Simulation summary

compound; space group; theory; theoretical direct band gap [eV]
Pb2HfTiO6; Imm2, no. 44; DFT-HSE06; 4.225